Calculated properties

Q: What does r2SCAN give for C at the La position in hexagonal La2O3 (Q = +1, at O sites with 4, 4 and 4 nearest neighbours, C1 point symmetry) (remark: the structure may be metastable in r2SCAN)?
A: The average distance between the defect C atom and 3 neighboring O atoms is 1.301 angstrom and the net spin magnetic moment is 0 Bohr magnetons.